Simulation summary

PBEsol predicts that W substituting for Ni at the Σ3 (111)[1$\bar{1}$0] symmetric tilt grain boundary in NiAl with the CsCl structure (one solute atom per 0.57 nm²) (remark: not checked against measurements) has a segregation energy from a substitutional site in bulk NiAl (negative if bound) (most stable site) of -0.38 eV.